[r²SCAN+rVV10] free-standing (111) slab of polar orthorhombic (Pca21) HfO2 with 2 cation layers, polar axis along c, 4 H2O adsorbed on each surface per 45 Å² cell (remark: not checked against measurements): average bond length in cation layer 1 from the positive polar surface = 2.114 Å, average bond length in cation layer 2 from the positive polar surface = 2.122 Å
[r²SCAN+rVV10] freestanding (010)-oriented monoclinic Hf0.5Zr0.5O2 (P21/c) thin film with a thickness of 6 cation layers, Hf and Zr on alternating planes, each surface covered with 1 HF per 27 Å² cell (remark: not checked against measurements): bond length averaged over cation layer 1 as counted from each of the two surfaces = 2.109 Å, bond length averaged over cation layer 2 as counted from each of the two surfaces = 2.132 Å, bond length averaged over cation layer 3 as counted from each of the two surfaces = 2.135 Å